First-principles data

| Formula | Case | Theory | Remark | EB(F 1s) (adsorbate-free surface E_vac = 0, calibrated to one experimental line) [eV] |
|---|---|---|---|---|
| OH-terminated amorphous SiO2 (4.1 OH nm⁻²) | F atom (bonded to Ta; F-Ta 1.87 Å; one of 4 alike) of intact adsorbed TaF5, adsorbed at an areal density of 0.69/nm² | r²SCAN ΔSCF on r²SCAN+rVV10 geometries | its lab check passed, but had no case like this; one small patch, and a learned potential made the glass; the surface is metastable, as it has a lower form | 691.48 |